First-principles data

KNiIO6 (space group P312, trigonal) by DFT (r2SCAN) → powder d_eff 8.53 pm/V, largest nonlinear optical coefficient d with fundamental and second harmonic polarised in the same direction 12.4 pm/V, Miller's delta 0.225 pm/V
Sr3Si2As4 (space group C2/c, monoclinic), electrons by r2SCAN+SOC → (PF/τ)_max (300 K, abs(S) ≥ 100 μV/K) 6.5 ×10¹⁰ W/(m K² s)